DFT (PBEsol) run on rhombohedral Na2SnGeCl6 (space group R3) (remark: without LO-TO splitting) finished: highest optical phonon frequency at Γ = 267 cm^-1